First-principles data

r2SCAN ΔSCF on HSE06 geometries gives a Si atom (bonded to 4 O at 1.59 to 1.71 Å; 2.3 Å from the defect's centre; 1.5 Å into the amorphous SiO2 from the interface) at interstitial H (charge +1; 3.3 Å into the amorphous SiO2 from the interface) in a stack of monoclinic HfO₂(001) film on an amorphous SiO₂ substrate (remark: atoms' shifts narrowly missed their lab check; one small model of the interface; the frozen core made Si's shifts 12% too large in test molecules) a core-level Si 2p binding-energy shift (relative to the same atom without the defect) of 1.40 eV.
PBEsol ΔSCF on HSE06 geometries predicts that a Si atom (bonded to 1 O at 1.66 Å, 1 S at 2.12 Å and 2 Si at 2.34 to 2.35 Å; bonded to the added S; 1.2 Å into the Si from the interface) at a regular Si-Si bond with added S (charge 0; 0.9 Å into the Si from the interface) in a stack of SiO₂/Si(001) structure after nitridation (remark: atoms' shifts narrowly missed their lab check; one small model of the interface; the frozen core made Si's shifts 12% too large in test molecules) has a core-level Si 2p binding-energy shift (relative to the same atom without the defect) of 0.33 eV, an initial-state part of the Si 2p shift (relative to the same atom without the defect) of 0.20 eV and a final-state (screening) part of the Si 2p shift (relative to the same atom without the defect) of 0.13 eV.
PBEsol ΔSCF on r2SCAN geometries gives a vanadium substitutional on silicon in 4H-carborundum (space group P6₃mc, hexagonal) (4H polytype, charge +1, on the Si site with 4 C at 1.89 to 1.90 Å, atom: Si with 4 C at 1.87 to 1.91 Å, 3.1 Å from the defect) (remark: such values missed their lab check; the frozen core may make Si's shifts 10 to 20% too large) a core-level Si 2p binding-energy shift (relative to the same site in the perfect crystal) of 0.46 eV and a core-level Si 2p binding-energy shift (relative to the mean over Si's sites in the perfect crystal) of 0.44 eV.
r2SCAN ΔSCF on HSE06 geometries gives a Si atom (bonded to 3 C at 1.86 to 1.97 Å; 1.8 Å from the defect's centre; 7.1 Å into the 4H-SiC from the interface) at a C vacancy (charge 0; 6.9 Å into the 4H-SiC from the interface) in a stack of SiO₂ on a 4H-SiC(112̄0) substrate (remark: atoms' shifts narrowly missed their lab check; one small model of the interface; the frozen core made Si's shifts 12% too large in test molecules) a core-level Si 2p binding-energy shift (relative to the mean line inside the 4H-SiC without the defect) of -0.47 eV.